We ran r2SCAN+SOC on K₂PF₆Br [No. 12] and found that its spin-splitting energy ΔE (VB) is 0.00 meV, its valence-band spin-splitting constant is 0.00 eV Å, its conduction-band spin splitting is 0.00 meV and its spin-splitting coefficient α for conduction electrons is 0.00 eV Å.